| formula | symmetry | case | functional | density of electronic states g(E) within roughly 0.2 eV on either side of the Fermi level [states/eV per atom] |
|---|---|---|---|---|
| BaPtGa3 | - | (100) slab, thickness ~11 Å, In replacing the outermost Ga atoms | HSE06 hybrid DFT | 0.458 |
| Ti2IrGe2 | P4/mnc, tetragonal | (100) surface, 12.8 Å thick layer | SOGGA | 0.639 |